At the r²SCAN level, Ti2W [P-3m1] shows a max. atomic moment of 0.44 μB, a magnetization of 0.00 T, a magnitude of the spin polarisation P at the Fermi energy of 0.00 % and an energy by which FM order is favored over the best competing order of -11 meV per magnetic atom. According to r²SCAN, a (20-25)-oriented surface of Ca2LiPd3 [#166] has a γ_surf of 0.95 J/m2. At the r2SCAN+rVV10 level, Sc3Se4 [#65] shows a modulus of elasticity in shear of 48 GPa and a Young's modulus (Y) of 116 GPa. At the r²SCAN level, Cd2SiO4 [Pnma] shows a volumetric mass density of 5.75 g/cm³, a signed distance to the hull of all other phases (positive above) of -10 meV/atom and an E_coh per atom of 4.67 eV/atom. At the r²SCAN level, a (010)-oriented surface of Ba7In3O2 [#65] (remark: on the Ba2O side of (010), N next to Ba, H to O) shows a r2SCAN energy of NH3 fragments coadsorbed on neighboring sites of -0.29 eV. At the r²SCAN level, Ge2IrMg2 [#12] shows a net magnetic moment μ of 0.00 Bohr magnetons per atom. According to the study of a defect (r2SCAN, against HSE06's band edges), Zn on In's site in InAl3P4 [P-43m] has an E_form (mid-gap Fermi level, growth conditions favoring the defect) of 0.17 eV. At the r2SCAN+rVV10 level, Rh2SiY [#194] shows a formation enthalpy of -1.07 eV/atom.